Calculations on ZrNbFe₂P₂ [Pmn2₁, #31] (under +3% shear between [001] and [010]) with r2SCAN yield a calculated band-gap energy of 0.0 eV.
Calculations on tungsten disulphide [P-6m2, #187] (pressure: 3 GPa) with LDA+SOC yield a me* of 0.49 m₀.
With PBEsol+DMFT, we obtain for Ti₄O₅ [I4/m, #87] a maximum PM-phase persistent d-shell moment of 0.185 Bohr magnetons, a largest unscreened (instantaneous) d-shell local moment of 1.435 Bohr magnetons and a quasiparticle mass enhancement factor m*/mb of 1.369.
Calculations on Nb₂Sn₃Pb [Fdd2, #43] with rMS-RPBEl yield a DOS near EF (about ±0.4 eV) of 0.532 states/eV per atom.
Calculations on beta-tellurium dioxide [Pbca, #61] with r2SCAN+D3(BJ) yield a me* of 0.52 m₀.
With HLE17, we obtain for Ba3ZnP2O [P4/mmm] (at 4.5 GPa) (remark: doubtful) a me* of 0.75 m₀.
With TASK, we obtain for YLuAl₂O₆ [P-3m1, #164] (+2% strain along [1-100], no Poisson relaxation) a me* of 0.43 m₀.
With PBEsol, we obtain for CuInSn [R-3m, #166] a calculated density of 7.690 g/cm³, an avg. NN distance rNN of 2.659 angstrom, a unit-cell edge length a of 4.255 angstrom, a lattice parameter c of 24.55 angstrom and a ⟨d⟩ from the Cu site to its 7 NNs of 2.690 angstrom.
With r2SCAN, we obtain for Sc₃InO [Pm-3m, #221] (+0.5% uniaxial strain parallel to [111]) a volume of 18 Å^3/atom.
Calculations on Ca5CrNi2O8 [P4/mmm] with PBEsol yield a ΔHf of -2.1 eV per atom.
With SCAN+rVV10, we obtain for KReF₆ [Fm-3m, #225] a calculated band-gap energy of 0.0 eV.
With HSE06+D3(BJ), we obtain for C₁₀H₁₂Br₂CuN₄O₂ [P-1, #2] (pressure: 1 GPa) a highest spin moment of any atom of 0.639 Bohr magnetons.
With PBEsol, we obtain for hcp copper [P6₃/mmc, #194] a lowest optical phonon frequency at Γ (imaginary shown as negative) of 112.1 cm-1.
Calculations on Au₃AgIn₃Bi₂ [C222₁, #20] (lattice fixed to that of Au₃AgIn₃Sb₂) with BLYP yield a DOS near EF (about ±0.4 eV) of 0.353 states/eV per atom.
With PET-OMat-S (machine-learned potential), we obtain for In2Ga2PSb3 [P3m1] an incompressibility of 42 GPa.
With r2SCAN, we obtain for Hf2NbSb [Ama2] (on the lattice of Ti2NbSb) a calculated band-gap energy of 0.0 eV.